- melt-quenched amorphous InGaZnO₄ (quench rate 3 K/ps), O atom (bonded to 1 In and 2 Ga; 2.55 Å from the defect) at an O vacancy holding two H (charge 0; as two H on metals; the missing O was bonded to 3 In and 1 Zn; nearest metals Zn at 1.9 Å, In at 2.2 Å, In at 2.2 Å, In at 2.3 Å and Ga at 3.1 Å): r²SCAN (remark: not checked against measurements; a learned potential made the glass; with the core hole its sign may differ) initial-state O 1s binding-energy shift (relative to its element's mean in the defect-free film) -0.38 eV, initial-state O 1s binding-energy shift (relative to the same atom without the defect) 0.02 eV